Within r²SCAN+rVV10, the band of the Mo-O stretch of OH bonded to Mo and Zn (mixed with the skeletal bend at Zn bonded to four O; bend of OH bonded to three Zn; one mode per cell) at the reacting site after the step O-H* + MoO2Cl2 → O-MoO2Cl* + HCl on hydroxylated (0001)-oriented wurtzite ZnO surface with 5.6 × 10¹⁴ bridging OH/cm² (1.1 nm² cell) (remark: not checked against measurements; the slab has an unscreened polarization field; the product may have lower forms) is found to have an infrared intensity (per cell, field normal to the surface) of 0.0 km/mol.

The band of the torsion of OH bonded to Ge (one mode per cell) at the reacting site after the step O-H* + HfCl4 → O-HfCl3* + HCl on OH/H-terminated Ge(100)-(2×1) (one of each per dimer, all OH on the same side of the dimer row) (1.3 nm² cell) was studied in PBEsol (remark: not checked against measurements; the product may have lower forms), where its infrared intensity (per cell, field normal to the surface) equals 0.0 km/mol.

Within PBEsol, the band of the N-H stretch of hydrogen-bonded NH bonded to two Si (one mode per cell) on amorphous Si3N4 with 4.3 F and 4.3 NH per nm² (1.2 nm² cell) (remark: not checked against measurements; one small patch, and a learned potential made the glass; rough, from few k-points) is found to have an infrared intensity (per cell, summed over both in-plane directions) of 62 km/mol.

The band of the Si-H stretch of SiH3 bonded to Si (the higher in wavenumber of 2 such; one mode per cell) at the reacting site after the step Si2H6(g) → Si2H5* + H* (at the two atoms of one dimer (bare Si and bare Si)) on clean Si0.25Ge0.75(001)-2×1 (2.5 nm² cell) was studied in rev-vdW-DF2 (remark: not checked against measurements; the product may have lower forms), where its infrared intensity (per cell, field normal to the surface) equals 4.6 km/mol.

The band of the C-H stretch of CH bonded to C and Si (2 modes per cell) at the reacting site after the step C2H2(g) → C2H2* (at the two atoms of one dimer (bare Si and bare Si)) on otherwise H-covered Si(001)-2×1 (2.4 nm² cell) was studied in r²SCAN+rVV10 (remark: not checked against measurements; this method's intensities are noisy on Si and Ge, and weak ones by twofold or more; the product may have lower forms), where its infrared intensity (per cell, field normal to the surface) equals 14 km/mol.

The band of the Hf-Cl stretch of Cl bonded to two Hf (one mode per cell) at the reacting site after the step O-H* + O-HfCl3* → (O)2HfCl2* + HCl (earlier: HfCl4 binds at O-H and loses Cl as HCl) on hydroxylated (-111)-oriented monoclinic HfO₂ surface with 2.3 × 10¹⁴ terminal and 2.3 × 10¹⁴ bridging OH per cm² (1.3 nm² cell) was studied in PBEsol (remark: not checked against measurements; the product may have lower forms), where its infrared intensity (per cell, field normal to the surface) equals 7.8 km/mol.

Within r²SCAN+rVV10, the band of the Si-H stretch of SiH bonded to two Ge and Si (one mode per cell) at the reacting site after the step SiH4(g) → SiH3* + H* (at the two atoms of one dimer (bare Si and bare Si)) on clean Si0.5Ge0.5(001)-2×1 (2.5 nm² cell) (remark: not checked against measurements; this method's intensities are noisy on Si and Ge, and weak ones by twofold or more; the product may have lower forms) is found to have an infrared intensity (per cell, field normal to the surface) of 13 km/mol.

The band of the Hf-N stretch of N bonded to two C and Hf (mixed with the rock of CH3 bonded to C; rock of CH3 bonded to N; 2 modes per cell) at the reacting site after the step N-H* + Hf(NEtMe)4 → N-Hf(NEtMe)3* + HNEtMe on NH₂-terminated α-cristobalite SiO₂(101) (4.9 NH₂/nm²) (1.6 nm² cell) was studied in rev-vdW-DF2 (remark: not checked against measurements; one of several forms of this termination; the product may have lower forms), where its infrared intensity (per cell, field normal to the surface) equals 5.6 km/mol.

The band of the bend of OH bonded to two In (one mode per cell) at the reacting site before the step O-H* + HfCl4 → O-HfCl3* + HCl on hydroxylated bixbyite In₂O₃(111) slab carrying 3.4 bridge-bonded OH per nm² (1.8 nm² cell) was studied in r²SCAN+rVV10 (remark: not checked against measurements), where its infrared intensity (per cell, field normal to the surface) equals 0.2 km/mol.

The band of the Hf-O stretch of O bonded to C and Hf (mixed with the motion of the slab's own bonds; one mode per cell) at the reacting site after the step O-H* + Hf(OMe)4 → O-Hf(OMe)3* + MeOH on surface-hydroxylated α-Al₂O₃(0001) with bridge-bonded OH at an areal density of 15.3 nm⁻² (1.4 nm² cell) was studied in PBEsol (remark: not checked against measurements; the product may have lower forms; less sure, as it couples to atoms that were held; rough, from few k-points), where its infrared intensity (per cell, summed over both in-plane directions) equals 170 km/mol.

The band of the bend of NH bonded to three Al (the highest in wavenumber of 3 such; one mode per cell) at the reacting site after the step N-H* + HfCl4 → N-HfCl3* + HCl on NH₂/H-terminated AlN(10-10) (one NH₂ on each surface Al, one H on each surface N) (0.9 nm² cell) was studied in PBEsol (remark: not checked against measurements; the product may have lower forms), where its infrared intensity (per cell, field normal to the surface) equals 0.3 km/mol.

The band of the Ge-H stretch of GeH3 bonded to Si (one mode per cell) at the reacting site after the step GeH4(g) → GeH3* + H* (at the two atoms of one dimer (bare Si and bare Si)) on clean Si0.75Ge0.25(001)-2×1 (2.4 nm² cell) was studied in rev-vdW-DF2 (remark: not checked against measurements; the product may have lower forms), where its infrared intensity (per cell, field normal to the surface) equals 35 km/mol.

Within PBEsol, the band of the symmetric Mo-O stretch of O bonded to Mo (one mode per cell) at the reacting site after the step O-H* + MoO2Cl2 → O-MoO2Cl* + HCl on hydroxylated MgO(111), with 13.1 bridging OH per nm² (0.9 nm² cell) (remark: not checked against measurements; the product may have lower forms; rough, from few k-points) is found to have an infrared intensity (per cell, summed over both in-plane directions) of 76 km/mol.

The band of the umbrella of CH3 bonded to N (mixed with the antisymmetric deformation of CH3 bonded to N; 2 modes per cell) at the reacting site before the step NMe2* + H* → HNMe2 (earlier: HNMe2 dissociates at a bond to H) on bare ruthenium (0001) substrate (1.0 nm² cell) was studied in rev-vdW-DF2 (remark: not checked against measurements), where its infrared intensity (per cell, field normal to the surface) equals 2.8 km/mol.

Within PBEsol, the band of the antisymmetric N-H stretch of NH2 bonded to two Mo (one mode per cell) at the reacting site after the step NH3 → NH2* + H* (NH3 dissociates at a bond to H) on bare molybdenum (110) substrate (1.1 nm² cell) (remark: not checked against measurements; the product may have lower forms) is found to have an infrared intensity (per cell, field normal to the surface) of 0.0 km/mol.